Calculated properties

[r2SCAN] CuZn (space group Pm-3m), (111) surface, 16.9 Å slab, with a stepped cut in a cell of 4.13 × 7.15 Å, for the outermost Cu atom (remark: may depend on the slab's thickness): Bader charge = -0.13 e, shortest Cu-Zn distance = 2.383 Å
[rev-vdW-DF2] solid C6H17BClN (SMILES CC[N+]([BH2-]Cl)(CC)CC), molecular crystal, P21, Z = 2 (primitive cell) (remark: this method missed its lab check on differences between like compounds; this functional's sublimation energies depend on the pseudopotentials): static sublimation energy (no vibrations) = 103.3 kJ/mol, sublimation enthalpy at 298 K = 98.2 kJ/mol, energy to separate the crystal into unrelaxed molecules = 105.9 kJ/mol, energy change of a free molecule on relaxing from its shape in the crystal = -2.6 kJ/mol
[HSE06] missing nitrogen atom near the interface of Al0.5Ga0.5N coherently grown on GaN(0001), 6.1 Å deep in Al0.5Ga0.5N, from interface 1 (Ga-polar (0001) GaN against Al0.5Ga0.5N), coordinated by 2 Al and 2 Ga (remark: one site in one model; one charge is only metastable; this method missed its lab check; includes rebonding): vertical level above valence band of GaN (charge -1 to 0) = 2.75 eV, relaxation energy after the vertical transition (charge -1 to 0) = 0.81 eV, mass-weighted displacement ΔQ between the charge states (0/-1) = 4.7 amu^½ Å
[DD-PBE0 on HSE06 geometries] monoclinic hafnium oxide (space group P2_1/c, monoclinic), Ir interstitial defect, charge +2, spin 1/2, about Ci symmetry, nucleus: Hf with 7 O at 2.04 to 2.26 Å, 3.78 Å from the atom with the most spin, mean of 2 alike (remark: hardly checked against measurements for such a metal; the isotropic part lacks core polarization): isotropic ¹⁷⁷Hf hyperfine coupling a = -1.76 MHz, axial ¹⁷⁷Hf hyperfine coupling b (A∥ = a + 2b) = -0.08 MHz
[PBEsol on rescaled r2SCAN geometries] CoSi2 (space group Fm-3m), free-standing 1.13 nm thick (110) film, 6 atomic layers, with 5 Cl atoms/nm² adsorbed in an ordered layer on the top face, 300 K, current along [1-10] (remark: not checked against measurements): ballistic conductance per width (Fermi level shifted by -0.2 eV) = 7.11 G₀/nm, ballistic conductance per width (Fermi level shifted by -0.1 eV) = 7.89 G₀/nm, ballistic conductance per width (Fermi level shifted by +0.1 eV) = 9.02 G₀/nm, ballistic conductance per width (Fermi level shifted by +0.2 eV) = 9.24 G₀/nm
[r2SCAN ΔSCF on r2SCAN+rVV10 geometries] pristine NiSi(010) in the Pnma setting with b as the smallest lattice parameter, C atom (bonded to H, 2 C and Ru; one of 4 alike) of intact adsorbed Ru(EtCp)2, adsorption density 0.44 nm⁻² (remark: not checked against measurements; the thin slab distorts; the surface is metastable, as it has a lower form; partly dissociated, with a bond stretched by over 18%): core-level C 1s binding-energy shift (relative to C bonded to H, 2 C and Ru in gaseous Ru(EtCp)2, a mean over 4 such atoms, after adding the adsorbate-free surface's work function) = -0.40 eV, initial-state part of the C 1s shift (relative to C bonded to H, 2 C and Ru in gaseous Ru(EtCp)2, a mean over 4 such atoms, after adding the adsorbate-free surface's work function) = 1.66 eV, final-state (screening) part of the C 1s shift (relative to C bonded to H, 2 C and Ru in gaseous Ru(EtCp)2, a mean over 4 such atoms, after adding the adsorbate-free surface's work function) = -2.06 eV
[HSE06] monoclinic zirconia, Pt-on-Zr substitution, charge +1, spin 1/2, about C1 symmetry, nucleus: Pt with 6 O at 1.93 to 2.10 Å, part of the defect, 1.93 Å from the atom with the most spin: net spin on the atom (in its Voronoi cell) = 0.270 electrons, net d spin on the atom (in its PAW sphere) = 0.267 electrons
[HSE06 ΔSCF on r2SCAN+rVV10 geometries] hydroxylated α-Al2O3(0001) (15.3 bridging OH/nm²), C atom (in a molecule with no bond to the surface; bonded to 2 H, O and C) of intact adsorbed BuOH, adsorption density 0.73 nm⁻²: core-level C 1s binding energy (from the vacuum level of the adsorbate-free surface, calibrated to one measured line) = 291.07 eV
[r2SCAN+rVV10] tetragonal (P42/nmc) Hf0.5Zr0.5O2 co-doped with 3.12 at.% Ge and 3.12 at.% Ce (cation basis), relaxed lattice parameters and positions (zero stress), one Hf15Zr15GeCeO64 SQS, no configurational averaging: effective coordination number of Ce = 7.7, mean bond length of Ce = 2.297 Å, effective coordination number of O = 3.2, mean bond length of O = 2.126 Å
[ωB97M-V/SMD//B3LYP-D4] the aqueous cleavage of the Ge-Si bond of GeH2F-SiH3 (a cluster model of SiGe) by OH⁻, 3 further explicit waters, etchant at 1 mol/L, associative path (remark: this method missed its lab check; ωB97M-V's barriers for Ge and SiGe are far above those from measured etch rates): Gibbs energy barrier at 25 °C (largest rise from the reactants or any minimum reached first) = 92.9 kJ/mol, log10 of the Eyring rate per bond in s⁻¹ (25 °C, 1 mol/L of etchant) = -3.5, log10 of the second-order Eyring rate constant per bond in L mol⁻¹ s⁻¹ (25 °C, dilute limit) = -1.8
[PBEsol on HSE06 geometries] zinc-blende InP (space group F-43m), O on P's site next to interstitial H, charge +1, spin 1/2, about C3v symmetry, nucleus: In with 4 P at 2.55 to 2.56 Å, 6.19 Å from the atom with the most spin, mean of 3 alike (remark: this charge is never the stable one; the isotropic part lacks core polarization): isotropic ¹¹⁵In hyperfine coupling a = 87.0 MHz, axial ¹¹⁵In hyperfine coupling b (A∥ = a + 2b) = 5.90 MHz
[r2SCAN] a-In-Zn-O (cation ratio In:Zn = 1:5), Zn atom (bonded to 4 O; 3.33 Å from the defect) at an O vacancy (charge 0; the missing O was bonded to 4 Zn; nearest metals Zn at 1.7 Å, Zn at 1.8 Å, Zn at 1.9 Å, Zn at 2.1 Å and Zn at 3.2 Å) (remark: not checked against measurements; a learned potential made the glass; it may ionize in a larger cell; with the core hole its sign may differ): initial-state Zn 1s binding-energy shift (relative to its element's mean in the defect-free film) = 0.53 eV, initial-state Zn 1s binding-energy shift (relative to the same atom without the defect) = 0.04 eV
[r2SCAN on r2SCAN+rVV10 geometries] hydroxylated wurtzite ZnO(10-10), with 3.0 terminal OH, 3.0 bridging OH and 3.0 H2O per nm² of surface, surface Zn atom (bonded to 3 O, and to Cl of the adsorbate; 1.6 Å below the adsorbate-free surface's top heavy atom) beside reacted MoO2Cl2 (split into ClHMoO3 (with OH from the slab, with no bond to the surface) and Cl (on Zn)), adsorption density 0.75 nm⁻² (remark: other products may be lower): Bader charge of Zn (ground state) = 1.25 e, Bader charge of Zn (with the core hole, counting its charge) = 1.83 e
[rev-vdW-DF2//r2SCAN+rVV10] LaF3(0001), ligand transfer F* + AlCl(CH3)2 → CH3* + AlFCl(CH3), which hands CH3 to a top La atom (originally bonded to 9 F; already with 1 CH3 in place of as many F), 1.33 nm² cell (remark: not checked against measurements): adsorption energy before reaction (negative if bound) = -1.57 eV, reaction energy (from the separated reactants to the adsorbed products, before desorption) = -0.03 eV
[r2SCAN+rVV10 on rev-vdW-DF2 geometries] bare Pt(111), ordered monolayer of the carboxylic acid C7H5F9O2 (R-COOH → RCOO* + ½ H2, R = 1H,1H,2H,2H-perfluorohexyl), 3 molecules per nm², 1 per cell (remark: not checked against measurements): reaction energy per molecule (from the uncoated surface and the gas, negative if favourable) = -0.95 eV, work function of the uncoated surface = 5.84 eV
[PBEsol on rescaled r2SCAN geometries] titanium carbide (space group Fm-3m, cubic), I at a vacancy trap on the C sublattice (remark: not checked against measurements; the small cell strains the interstitial, raising its energy; the small cell strains the trapped impurity, raising its energy): log10 of the vacancies per host atom needed to trap half of the I (100 °C) = -47.4, log10 of the vacancies per host atom needed to trap half of the I (400 °C) = -25.8, log10 of the vacancies per host atom needed to trap half of the I (800 °C) = -15.8
[r2SCAN + a Boltzmann size-effect model] Lu2Ni2Al (space group Immm, orthorhombic), single-crystalline, (011) top surface, I ∥ [100], specularity parameter p = 0 at all surfaces (remark: not checked against measurements; its bulk resistivity comes from a calculation that missed its lab check): thin-film resistivity at 295 K (5 nm thick) = 15.4 μΩ cm, thin-film resistivity at 295 K (10 nm thick) = 13.0 μΩ cm, thin-film resistivity at 295 K (20 nm thick) = 11.7 μΩ cm
[r2SCAN+rVV10//rev-vdW-DF2] the reaction COH* → OH* + C* on Rh(100) (remark: the same calculation in rev-vdW-DF2 missed its lab check): activation barrier from the adsorbed reactant = 1.15 eV
[binary-encounter-Bethe (BEB) theory on G0W0 levels//ωB97X-D3(BJ)] gaseous InMe(NiPr2), name: (diisopropylamido)(methyl)indium (remark: this method missed its lab check): peak total electron-impact ionization cross section = 28.9 Å²
[RPBE on rescaled r2SCAN geometries] Al3Ir (space group P6_3/mmc, hexagonal), suspended (10-10)-oriented film, 1.2 nm in thickness,, 10-atomic-layer slab, Al termination on both surfaces, 300 K, current ∥ [1-210] (remark: not checked against measurements; partly reconstructed from the ideal cut): ballistic conductance per width = 5.38 G₀/nm, ballistic conductance per cross-sectional area = 0.343 ×10¹⁵ S/m², ratio to the bulk's ballistic conductance per area = 1.32, ratio to the bulk's conductivity (at the same constant relaxation time) = 1.14
[HSE06+D3(BJ)//r2SCAN+rVV10] 2-atom Nb cluster on α-cristobalite SiO2(101) at 4.9 F nm⁻², lowest-energy isomer identified, without surface reaction (remark: the same calculation in r2SCAN+rVV10 missed its lab check; rests on an intact structure that is metastable against reacting with the surface; the flat form isn't level): binding energy per atom against isolated adatoms (positive if bound) = 1.90 eV, energy to detach one atom as an isolated adatom = 3.79 eV, binding energy per atom against free atoms (positive if bound) = 2.34 eV
[rev-vdW-DF2] surface Al(CH3)3 splitting into Al(CH3)2 and CH3, all adsorbed, on Al/Rh-terminated RhAl(110) precovered with 3.0 PF3 per nm², 1.01 nm² surface supercell: Al-C distance in the transition state (breaking bond) = 3.31 Å, magnitude of the transition state's imaginary frequency (rigid slab) = 82 cm-1, net Bader charge on the adsorbate in the transition state = 0.35 e, zero-point correction to the forward barrier = -0.04 eV
[r2SCAN] non-crystalline In–Ga–Zn oxide with [In]:[Ga]:[Zn] = 2:3:1, O atom (bonded to 2 In, 1 Ga and 1 Zn; 2.44 Å from the defect) at an O vacancy with one H 5.5 Å away (charge +1; as H on metal; the missing O was bonded to 1 In and 2 Ga; the metals nearest to the vacant site are Ga at 1.8 Å, Ga at 2.1 Å, In at 2.3 Å, Ga at 2.8 Å and Ga at 3.3 Å) (remark: such values missed their lab check; a learned potential made the glass): quadrupole coupling C_Q of ¹⁷O = -1.38 MHz, field-gradient asymmetry η = 0.12
[r2SCAN+rVV10] single Bi adatom on the Al(111) surface (remark: this method missed its lab check on barriers): hopping diffusion barrier in the easiest direction = 0.175 eV